DFT results

Formula, Space group, Theory, Result
Mg4AuSn, Pnma, r²SCAN, density 5.39 g/cm³; energy above competing phases 42 meV/atom; cohesive energy 2.60 eV/atom; states at Fermi level 0.34 per eV per atom
CsCuHfTe₃, Cmcm, r²SCAN, density 6.43 g/cm³; energy above competing phases -15 meV/atom; cohesive energy 3.89 eV/atom
Sc3CO2, Immm, r²SCAN, density 4.29 g/cm³; energy above competing phases -47 meV/atom; cohesive energy 6.78 eV/atom; states at Fermi level 0.22 per eV per atom
NaScSi2O6, C2/c, r²SCAN, density 3.21 g/cm³; energy above competing phases -32 meV/atom; cohesive energy 6.31 eV/atom